The reaction O-H* + SnI4 → O-SnI3* + HI (first ligand exchange) on α-cristobalite SiO2(101) with a single-silanol density of 4.9 nm⁻² (simulation cell of area 1.63 nm²) was studied in r²SCAN+rVV10, where its post-reaction bond distance R(Sn-O) of the newly formed bond equals 1.97 Å.